[optB88-vdW//rev-vdW-DF2] the reaction CH3OH* → CH3* + OH* on Mo(110) precovered with 6.2 I per nm², 1.12 nm² cell (remark: not checked against measurements): reaction energy (each species adsorbed separately) = -1.17 eV